crystal & space group & functional & result \\
\hline
NaLi$_{2}$YSb$_{2}$ & P$\bar{3}$m1 & r2SCAN meta-GGA & number of electrons in occupied 4d states per Y atom 1.9; number of electrons in occupied 5s states per Sb atom 1.6; occupied Sb 5s band centre relative to the VBM -9.35 eV; number of electrons in occupied 5p states per Sb atom 4.5; occupied Sb 5p band centre relative to the VBM -2.48 eV \\
Sr$_{5}$Ag$_{2}$Sn & I4/mcm & r2SCAN meta-GGA & 4d-projected local density of states at the Fermi level per eV per strontium atom 0.44; 4d-projected local density of states at the Fermi level per eV per silver atom 0.019; 5s-projected local density of states at the Fermi level per eV per tin atom 0.013; 5p-projected local density of states at the Fermi level per eV per tin atom 0.63 \\
InGa$_{2}$Sn$_{4}$ & Cmmm & r2SCAN meta-GGA & number of electrons in occupied 5s states per In atom 1.5; E$_{F}$-referenced center of mass of the occupied In 5s partial DOS -4.34 eV; number of electrons in occupied 5p states per In atom 1.5; E$_{F}$-referenced center of mass of the occupied In 5p partial DOS -3.68 eV; number of electrons in occupied 4s states per Ga atom 1.2; E$_{F}$-referenced center of mass of the occupied Ga 4s partial DOS -6.08 eV \\
MnPS & Pmn21 & r2SCAN meta-GGA & total magnetic moment per atom 0.0 μB/atom \\
Rb$_{4}$Np$_{3}$PuSe$_{8}$ & R$\bar{3}$m & r²SCAN+rVV10 & calculated band gap in the presence of spin-orbit coupling 0.31 eV \\
Fr$_{2}$HgCl$_{4}$ & I4/mmm & r²SCAN+rVV10 & electron effective mass m* 0.60 m_e \\
Na$_{5}$RhO$_{4}$ & C2/m & r2SCAN meta-GGA & electron effective mass m* 24.00 m_e \\
AgC$_{4}$N$_{3}$ & Ima2 & r²SCAN+rVV10 & pressure coefficient of the band gap dE_g/dP -63.4 meV/GPa; calculated bandgap volume deformation potential α$_{V}$ 1.35 eV; calculated a$_{V}$ (lowest direct gap) 1.38 eV; hydrostatic bulk modulus 21.3 GPa \\